| Crystal | Space group | System | Method | Remark | Result | experimental value |
|---|---|---|---|---|---|---|
| Pt | Fm-3m | neutral H interstitial, 27-atom cell, from the pure elements | rev-vdW-DF2 | doubtful: it includes the strain energy of another functional's geometry | formation enthalpy 0.84 eV | - |
| ScCu2AlO4 | P2/m | neutral Cu-on-Sc antisite, 32-atom cell, from the pure elements | DFT (PBE) | doubtful | formation enthalpy 7.22 eV | - |
| Hf3SSe5 | No. 8 | - | HSE06@PBE | - | calculated band gap 1.15 eV | - |
| In3GaP4 | Pm | - | PET-MAD-S 1.6 (machine-learned potential) | - | Debye temperature (elastic) 315.0 K | - |
| ordered W0.5Mo0.5Te2 | No. 11 | - | PBE+D3(BJ) | - | ΔE_f -0.18 eV atom⁻¹ | - |
| rock-salt PbSe | - | (001) face, 12.4-Å-thick slab | DFT-LDA | - | valence band maximum below the vacuum level 4.58 eV | - |
| NiCuAl2 | No. 123 | - | PET-OMat-S (machine-learned potential) | without LO-TO splitting | highest-frequency Γ mode without LO–TO splitting 346 cm⁻¹ | - |
| SrSi2 | No. 164 | (11-20) face, 4.0-Å-thick slab | PET-OMAD-S (machine-learned potential) | - | surface energy per unit area 0.78 J/m2 | - |
| KMgP | No. 67 | ε_biaxial = -4.5%, strain plane (110) in the ordered-cell basis | PBE0+D3(BJ) | - | calculated maximum gap around the Fermi energy 3.436 eV; calculated energy of the lowest unoccupied state relative to the highest occupied state 3.436 eV | - |
| CdHgSSe | No. 160 | - | DFT (PBEsol) | - | ΔE_f -0.37 eV atom⁻¹ | - |
| Ru | - | (10-10) face, 11.7-Å-thick slab | DFT (PBEsol) | - | electron work function 4.91 eV | work function 4.6 eV (single crystal, (10-10) face, recommended from several methods) |
| IrCS4 | No. 14 | (010) face, 11.3-Å-thick slab | DFT (PBEsol) | - | average DOS within approximately ±0.2 eV of the Fermi level 0.229 states/eV per atom | - |